Simulation summary

HfZrO₄ in P4̄m2, neutral missing O atom (10-fold site), 48-atom supercell at +2.4% equibiaxial strain parallel to (001), pure elements as reservoirs by optB86b-vdW (remark: doubtful: it includes the strain energy of another functional's geometry) → E_f 6.14 eV
W₄S₅Se₃ in P1, neutral Se-on-S antisite (site 5 of 5), supercell size: 24 atoms, reference: pure elements by PBE+D3(BJ) → E_f 0.65 eV
TiZrCN in R3m, neutral N-on-C antisite, supercell size: 28 atoms, reference: pure elements by r²SCAN → E_f -1.87 eV
In₂Ga₂S₃Se in P3m1, neutral S-on-Se antisite, 32-atom supercell at +1.5% equibiaxial strain parallel to (0001), pure elements as reservoirs by SevenNet-0+D3(BJ) (machine-learned potential) → E_f -0.31 eV
Nb₂CAs MAX phase, neutral missing Nb atom, supercell size: 32 atoms, reference: pure elements by AM05 (remark: doubtful: it includes the strain energy of another functional's geometry) → E_f 3.69 eV
CaAg in Cmcm, neutral missing Ca atom, 24-atom supercell, Ca-rich conditions by SevenNet-0 (machine-learned potential) → E_f 1.64 eV
Nb₂CSn MAX phase, neutral missing Nb atom, supercell size: 32 atoms, reference: pure elements by PET-OMAD-S (machine-learned potential) → E_f 2.73 eV
NiSnO₂Cl₂ in Pmm2, neutral missing Ni atom, supercell size: 24 atoms, reference: pure elements by vdW-DF-cx → E_f 1.34 eV